First-principles data

When Na3LiNiSeO6 [C2, no. 5] is calculated with r2SCAN+U, the m_h* (∥ a) is 6.1 m₀, the m_h* along b is 6.4 m₀ and the hole effective mass m_h* normal to the (001) plane is 24 m₀.

We ran DFT-r2SCAN on Li2CrO4 [R-3] and found that its basal-plane hole effective mass is 15 m₀ and its c-axis hole effective mass is 14 m₀.

When Sr2GeS4 [Ama2, no. 40] is calculated with r2SCAN+rVV10, the m_h* (∥ a) is 1.4 m₀, the m_h* along b is 2.0 m₀ and the c-axis hole effective mass is 2.9 m₀.

When selenium dioxide [P42/mbc, no. 135] is calculated with r2SCAN+rVV10, the basal-plane hole effective mass is 1.6 m₀ and the c-axis hole effective mass is 2.0 m₀.

When arsenic dioxide [Pc, no. 7] is calculated with r2SCAN+rVV10, the m_h* along b is 1.3 m₀, the m_h* (∥ a) is 1.6 m₀ and the hole effective mass m_h* normal to the (001) plane is 8.5 m₀.

We ran r2SCAN+rVV10 on Rb3Pb2SnCl9 [P-3m1, no. 164] and found that its basal-plane hole effective mass is 0.18 m₀ and its c-axis hole effective mass is 0.20 m₀.

When MgHg2CdS4 [I-42m, no. 121] is calculated with r2SCAN+rVV10, the basal-plane hole effective mass is 0.83 m₀ and the c-axis hole effective mass is 1.0 m₀.

We ran r2SCAN+rVV10 on Fr4ZrSe4 [I-42m, no. 121] and found that its basal-plane hole effective mass is 3.2 m₀ and its c-axis hole effective mass is 1.8 m₀.

We ran DFT-r2SCAN on Li8Bi2PdO10 [C2/m] and found that its m_h* (∥ a) is 11 m₀ and its m_h* along b is 12 m₀.

We ran DFT-r2SCAN on barium pyroarsenate [P-1, no. 2] and found that its m_h* (11° from a) is 22 m₀ and its hole mass m_h at 11° off the b-axis is 37 m₀.

When C9H12BrN3O4S [P-1, no. 2] is calculated with r2SCAN+rVV10, the m_h* (∥ a) is 1.4 m₀ and the hole effective mass m_h* at 6° from the b* axis is 19 m₀.

We ran r2SCAN+U+rVV10 on Ba2FeO3Br [P4/nmm, no. 129] and found that its basal-plane hole effective mass is 0.86 m₀.

We ran DFT-r2SCAN on Cu2CoGeSe4 [I-4, no. 82] and found that its basal-plane hole effective mass is 0.80 m₀ and its c-axis hole effective mass is 0.56 m₀.

We ran DFT-r2SCAN on Sr2AgCuSe2F2 [P-4m2] and found that its basal-plane hole effective mass is 0.74 m₀.

As measured, CdTe (F-43m) has a hole mass of 0.72 m_e. As measured, CdTe (zincblende, F-43m) has a hole mass of 0.75 m_e (300 K). When CdTe [Pnma] is calculated with r2SCAN+rVV10, the m_h* (∥ a) is 0.19 m₀, the m_h* along b is 0.76 m₀ and the c-axis hole effective mass is 1.9 m₀.

When NiMn2SnO6 [P1] is calculated with r2SCAN+U, the hole effective mass m_h* at 11° from the b* axis is 1.1 m₀, the hole mass 13° off the c-axis is 2.9 m₀ and the hole effective mass at 22° from the normal to the bc plane is 4.3 m₀.